Computed values

- Ta(110) clean surface, reaction AlMe3 → AlMe2* + Me* (dissociative adsorption), 1.23 nm² supercell: r²SCAN+rVV10 Bader charge of the reacting Ta atom at the transition state 0.18 e, Bader charge of the reacting Al atom at the transition state 1.64 e, Bader charge of the reacting C atom at the transition state -0.76 e